Task: estimate the r2SCAN+rVV10 result for a surface Co atom (bonded to 9 Co, and to S of the adsorbate; 0.1 Å above the adsorbate-free surface's top heavy atom; one of 3 alike) beside reacted SF4 (split into F2S (on Co) and 2 × F (on Co)) on bare Co(0001) (coverage 1.19 per nm²) (remark: other products may be lower).
Answer: length of the shortest cobalt–cobalt bond 2.37 Å, d_max(Co–Co) 2.58 Å and substrate–adsorbate bond distance d(Co–S) 2.07 Å